| Compound | Space group | Case | Theory | Result |
|---|---|---|---|---|
| BaCu2O2 | I41/amd | +3% shear strain between [100] and [001] | r2SCAN+D3(BJ) | strain energy Es 0.833 meV atom⁻¹; shear component of the stress tensor 0.546 GPa |
| Al₃NPAs | No. 156 | uniaxial strain ∥ [11̄00]: +1% | r2SCAN+D4 | strain energy Es 0.484 meV atom⁻¹; uniaxial stress σ (positive in tension) 0.913 GPa |